Calculated properties

We ran PET-MAD scaled to r2SCAN, in a cluster expansion on structures that the potential relaxed and DFT didn't on tetragonal Al2PdPt4Y (I4/mmm) (pair: Pd Pt) and found that its order–disorder temperature TOD from a cluster expansion fitted to ML-potential energies and scaled to DFT is 820 K, its T for full site disorder (MLIP-based CE, DFT-scaled) is 3830 K, its antisite concentration at 1000 K from a DFT-scaled cluster expansion of a machine-learned potential is 41.2 % and its ordering energy from an MLIP-based cluster expansion, scaled to DFT is 22 meV/atom.

When cubic InNi4Sc (F-43m) (pair: In Sc) is calculated with PET-OMATPES scaled to r2SCAN, in a cluster expansion on structures that the potential relaxed and DFT didn't, the order–disorder temperature TOD from a cluster expansion fitted to ML-potential energies and scaled to DFT is 3640 K, the T for full site disorder (MLIP-based CE, DFT-scaled) is 3720 K, the antisite concentration at 1000 K from a DFT-scaled cluster expansion of a machine-learned potential is 0.0 % and the ordering energy from an MLIP-based cluster expansion, scaled to DFT is 69 meV/atom.